crystal & symmetry & case & method & dilute heat of solution of Ag [eV] & Ag solution enthalpy at saturation [eV] & V(cell with one Ag solute) − V(pristine cell) [Å^3] \\
\hline
tetragonal WB & - & Ag at infinite dilution & DFT (r2SCAN) & 2.99 & 2.99 & 2.6 \\
cubic Fe₂CoSn & F4̄3m & Ag at infinite dilution & DFT (r2SCAN) & 0.50 & 0.50 & 9.4 \\
AlB2-type TiB₂ & P6/mmm & Ag at infinite dilution & DFT (PBEsol) & 3.49 & 3.49 & 5.0 \\
Fe5Co4Ge & C2/m & dilute Ag solute & DFT (r2SCAN) & 1.71 & 1.71 & 8.9 \\